Simulation summary

According to HSE06 on r²SCAN geometries, an O atom (neighbours Ga at 1.89 Å (which has 4 O), Ga at 1.92 Å (4 O), In at 2.37 Å (6 O), In at 2.38 Å (4 O); 2.63 Å from the defect) at an O vacancy (charge +1; the missing O was bonded to 2 In and 1 Ga; nearest metals In at 2.0 Å, In at 2.1 Å, Ga at 2.3 Å, Ga at 3.5 Å and In at 3.8 Å) in non-crystalline InGaZnO4 formed by cooling at 270 kelvin per picosecond (remark: a learned potential made the glass; this form is never the stable one in HSE06) has a s-channel spin population in the atom's projector augmented-wave sphere of 0.008 electrons and a p-electron spin moment of the atom within its PAW sphere of 0.049 electrons.